amorphous In2O3, In atom (with a share of the trapped electrons; neighbours O at 2.15, 2.20, 2.21 and 2.29 Å; nearest metal In at 2.78 Å; 3.07 Å from the defect) at interstitial H (charge -1; as a hydroxyl; nearest metals In at 2.5 Å, In at 2.6 Å, In at 2.7 Å, In at 2.9 Å and In at 3.0 Å) | r²SCAN (remark: not checked against measurements; a learned potential made the glass; it may ionize in a larger cell; metals trap two of the electrons, and in HSE06 such forms are almost never as stable as charge +1; without the cell's charged background, about 0.2 eV higher per unit of positive charge; with the core hole its sign may differ) | initial-state In 1s core-level shift (CLS) from the mean In binding energy in the defect-free film: 0.34 eV | ΔE<sub>B</sub>(In 1s, initial state) with respect to the same site in the defect-free cell: 0.10 eV
amorphous In-Ga oxide (In:Ga = 2:1), In atom (bonded to 6 O; 3.06 Å from the defect) at interstitial H (charge -1; as a hydroxyl; nearest metals In at 2.4 Å, Ga at 2.4 Å, In at 2.6 Å, In at 2.6 Å and In at 3.1 Å) | r²SCAN (remark: not checked against measurements; a learned potential made the glass; metals trap two of the electrons, and in HSE06 such forms are almost never as stable as charge +1; includes a lasting rearrangement of the glass; without the cell's charged background, about 0.2 eV higher per unit of positive charge; with the core hole its sign may differ) | initial-state In 1s core-level shift (CLS) from the mean In binding energy in the defect-free film: -0.21 eV | ΔE<sub>B</sub>(In 1s, initial state) with respect to the same site in the defect-free cell: 0.07 eV
amorphous InGaZnO4 of low density (5.53 g/cm³), In atom (bonded to 5 O; 2.81 Å from the defect) at an O vacancy with one H 3.2 Å away (charge -1; as H on metal; the missing O was bonded to 3 In and 1 Ga; the metals nearest to the vacant site are Zn at 1.4 Å, In at 1.8 Å, In at 2.3 Å, Ga at 3.0 Å and Ga at 3.5 Å) | r²SCAN (remark: not checked against measurements; a learned potential made the glass; metals trap two of the electrons, and in HSE06 such forms are almost never as stable as charge +1; includes a lasting rearrangement of the glass; without the cell's charged background, about 0.2 eV higher per unit of positive charge; with the core hole its sign may differ) | initial-state In 1s core-level shift (CLS) from the mean In binding energy in the defect-free film: 0.06 eV | ΔE<sub>B</sub>(In 1s, initial state) with respect to the same site in the defect-free cell: -0.06 eV
indium zinc oxide (amorphous, 5 In per 1 Zn), In atom (bonded to 5 O; 3.17 Å from the defect) at interstitial H (charge +1; as a hydroxyl; nearest metals In at 2.7 Å, Zn at 2.7 Å, In at 2.8 Å, In at 2.9 Å and In at 3.2 Å) | r²SCAN (remark: not checked against measurements; a learned potential made the glass; includes a lasting rearrangement of the glass; without the cell's charged background, about 0.2 eV higher per unit of positive charge; with the core hole its sign may differ) | initial-state In 1s core-level shift (CLS) from the mean In binding energy in the defect-free film: 0.74 eV | ΔE<sub>B</sub>(In 1s, initial state) with respect to the same site in the defect-free cell: 0.19 eV
indium zinc oxide (amorphous, 2 In per 1 Zn), In atom (bonded to 6 O; 3.16 Å from the defect) at interstitial H (charge -1; as H on metal; nearest metals In at 1.8 Å, In at 1.9 Å, Zn at 2.6 Å, In at 3.2 Å and Zn at 3.5 Å) | r²SCAN (remark: not checked against measurements; a learned potential made the glass; usually not the lowest form at this charge; without the cell's charged background, about 0.2 eV higher per unit of positive charge; with the core hole its sign may differ) | initial-state In 1s core-level shift (CLS) from the mean In binding energy in the defect-free film: -0.55 eV | ΔE<sub>B</sub>(In 1s, initial state) with respect to the same site in the defect-free cell: -0.29 eV
indium zinc oxide (amorphous, 1 In per 2 Zn), In atom (bonded to 5 O; 3.22 Å from the defect) at an O vacancy with two H 4.1 and 4.2 Å away (charge 0; as two H on metals; the missing O was bonded to 4 In; the metals nearest to the vacant site are In at 2.3 Å, In at 2.6 Å, In at 2.6 Å, In at 2.8 Å and Zn at 3.0 Å) | r²SCAN (remark: not checked against measurements; a learned potential made the glass; with the core hole its sign may differ) | initial-state In 1s core-level shift (CLS) from the mean In binding energy in the defect-free film: 0.60 eV | ΔE<sub>B</sub>(In 1s, initial state) with respect to the same site in the defect-free cell: 0.05 eV
amorphous InGaZnO_x (In/Ga/Zn molar ratio 3/2/1), In atom (bonded to 5 O; to 4 O without the defect; 3.50 Å from the defect) at interstitial H (charge -1; as H on metal; nearest metals In at 1.8 Å, Zn at 2.1 Å, Ga at 2.7 Å, Zn at 3.1 Å and Ga at 3.5 Å) | r²SCAN (remark: not checked against measurements; a learned potential made the glass; usually not the lowest form at this charge; without the cell's charged background, about 0.2 eV higher per unit of positive charge; with the core hole its sign may differ) | initial-state In 1s core-level shift (CLS) from the mean In binding energy in the defect-free film: -0.31 eV | ΔE<sub>B</sub>(In 1s, initial state) with respect to the same site in the defect-free cell: -0.23 eV
amorphous InGaZnO_x (In/Ga/Zn molar ratio 10/1/1), In atom (bonded to 6 O; 2.83 Å from the defect) at an O vacancy holding two H (charge +2; as one H on metal and a hydroxyl; the missing O was bonded to 2 Ga and 1 Zn; nearest metals Ga at 1.8 Å, Zn at 1.9 Å, Ga at 2.8 Å, Ga at 3.2 Å and In at 3.5 Å) | r²SCAN (remark: not checked against measurements; a learned potential made the glass; without the cell's charged background, about 0.2 eV higher per unit of positive charge; with the core hole its sign may differ) | initial-state In 1s core-level shift (CLS) from the mean In binding energy in the defect-free film: -0.47 eV | ΔE<sub>B</sub>(In 1s, initial state) with respect to the same site in the defect-free cell: 0.40 eV
amorphous InGaZnO_x (In/Ga/Zn molar ratio 4/1/1), In atom (neighbours O at 2.07, 2.09, 2.11, 2.14 and 2.15 Å; nearest metal In at 2.96 Å; 2.2 Å from the defect) at an O vacancy (charge +2; the missing O was bonded to 4 In; nearest metals In at 2.2 Å, In at 2.5 Å, In at 2.5 Å, In at 2.6 Å and In at 3.1 Å) | r²SCAN (remark: not checked against measurements; a learned potential made the glass; without the cell's charged background, about 0.2 eV higher per unit of positive charge; with the core hole its sign may differ) | initial-state In 1s core-level shift (CLS) from the mean In binding energy in the defect-free film: 0.49 eV | ΔE<sub>B</sub>(In 1s, initial state) with respect to the same site in the defect-free cell: 0.66 eV
amorphous InGaZnO_x (In/Ga/Zn molar ratio 3/1/1), In atom (bonded to 6 O; 3.67 Å from the defect) at an O vacancy with one H 2.7 Å away (charge -1; as H on metal; the missing O was bonded to 4 In; the metals nearest to the vacant site are In at 1.9 Å, In at 2.3 Å, In at 2.6 Å, In at 2.7 Å and In at 2.8 Å) | r²SCAN (remark: not checked against measurements; a learned potential made the glass; it may ionize in a larger cell; metals trap two of the electrons, and in HSE06 such forms are almost never as stable as charge +1; without the cell's charged background, about 0.2 eV higher per unit of positive charge; with the core hole its sign may differ) | initial-state In 1s core-level shift (CLS) from the mean In binding energy in the defect-free film: 0.02 eV | ΔE<sub>B</sub>(In 1s, initial state) with respect to the same site in the defect-free cell: 0.19 eV
amorphous InGaZnO_x (In/Ga/Zn molar ratio 2/1/2), In atom (with a share of the trapped electrons; neighbours O at 2.14, 2.20 and 2.27 Å; nearest metal In at 2.84 Å; 3.62 Å from the defect) at interstitial H (charge -1; as a hydroxyl; nearest metals Zn at 2.5 Å, In at 2.7 Å, In at 2.8 Å, In at 3.0 Å and Zn at 3.1 Å) | r²SCAN (remark: not checked against measurements; a learned potential made the glass; metals trap two of the electrons, and in HSE06 such forms are almost never as stable as charge +1; includes a lasting rearrangement of the glass; without the cell's charged background, about 0.2 eV higher per unit of positive charge; with the core hole its sign may differ) | initial-state In 1s core-level shift (CLS) from the mean In binding energy in the defect-free film: 0.48 eV | ΔE<sub>B</sub>(In 1s, initial state) with respect to the same site in the defect-free cell: 0.34 eV
indium gallium oxide (amorphous, 1 In per 5 Ga), In atom (bonded to 6 O; to 5 O without the defect; 3.22 Å from the defect) at interstitial H (charge -1; as H on metal; nearest metals Ga at 1.5 Å, Ga at 2.7 Å, Ga at 2.9 Å, In at 3.2 Å and Ga at 3.3 Å) | r²SCAN (remark: not checked against measurements; a learned potential made the glass; usually not the lowest form at this charge; includes a lasting rearrangement of the glass; without the cell's charged background, about 0.2 eV higher per unit of positive charge; with the core hole its sign may differ) | initial-state In 1s core-level shift (CLS) from the mean In binding energy in the defect-free film: 0.07 eV | ΔE<sub>B</sub>(In 1s, initial state) with respect to the same site in the defect-free cell: -0.16 eV
amorphous In-Ga-Zn oxide (In:Ga:Zn = 2:1:3), In atom (neighbours O at 2.13, 2.16, 2.18, 2.23 and 2.26 Å; H at 1.96 Å; nearest metal Zn at 3.08 Å; 1.96 Å from the defect) at an O vacancy holding two H (charge 0; as two H on metals; the missing O was bonded to 3 In and 1 Zn; nearest metals In at 2.0 Å, In at 2.1 Å, Zn at 2.5 Å, In at 2.6 Å and Zn at 3.2 Å) | r²SCAN (remark: not checked against measurements; a learned potential made the glass; with the core hole its sign may differ) | initial-state In 1s core-level shift (CLS) from the mean In binding energy in the defect-free film: 0.23 eV | ΔE<sub>B</sub>(In 1s, initial state) with respect to the same site in the defect-free cell: 0.46 eV
amorphous InGaZnO_x (In/Ga/Zn molar ratio 1/2/1), In atom (bonded to 5 O; 3.71 Å from the defect) at an O vacancy holding one H (charge +1; as H on metal; the missing O was bonded to 2 In and 1 Ga; nearest metals Ga at 1.9 Å, In at 2.3 Å, In at 2.3 Å, Zn at 3.0 Å and In at 3.7 Å) | r²SCAN (remark: not checked against measurements; a learned potential made the glass; without the cell's charged background, about 0.2 eV higher per unit of positive charge; with the core hole its sign may differ) | initial-state In 1s core-level shift (CLS) from the mean In binding energy in the defect-free film: 0.02 eV | ΔE<sub>B</sub>(In 1s, initial state) with respect to the same site in the defect-free cell: 0.18 eV
amorphous InGaZnO_x (In/Ga/Zn molar ratio 1/3/6), In atom (bonded to 5 O; 3.35 Å from the defect) at interstitial H (charge -1; as H on metal; nearest metals Zn at 1.6 Å, Zn at 1.8 Å, Zn at 2.6 Å, Ga at 2.9 Å and Ga at 3.4 Å) | r²SCAN (remark: not checked against measurements; a learned potential made the glass; usually not the lowest form at this charge; includes a lasting rearrangement of the glass; without the cell's charged background, about 0.2 eV higher per unit of positive charge; with the core hole its sign may differ) | initial-state In 1s core-level shift (CLS) from the mean In binding energy in the defect-free film: 0.21 eV | ΔE<sub>B</sub>(In 1s, initial state) with respect to the same site in the defect-free cell: 0.00 eV
indium gallium oxide (amorphous, 3 In per 1 Ga), In atom (bonded to 5 O; 3.98 Å from the defect) at an O vacancy (charge +2; the missing O was bonded to 3 In and 1 Ga; nearest metals Ga at 2.0 Å, In at 2.3 Å, In at 2.7 Å, In at 2.8 Å and In at 3.1 Å) | r²SCAN (remark: not checked against measurements; a learned potential made the glass; without the cell's charged background, about 0.2 eV higher per unit of positive charge; with the core hole its sign may differ) | initial-state In 1s core-level shift (CLS) from the mean In binding energy in the defect-free film: 0.09 eV | ΔE<sub>B</sub>(In 1s, initial state) with respect to the same site in the defect-free cell: 0.17 eV